DFT results

cesium rubidium manganese fluoride (Cs<sub>2</sub>RbMnF<sub>6</sub>) (P4/mnc, no. 128) was studied in PBE, where its largest atomic moment equals 3.19 μB, its magnetisation equals 0.23 T and its lead of parallel spins over the best other order equals 0.0 meV per magnetic atom.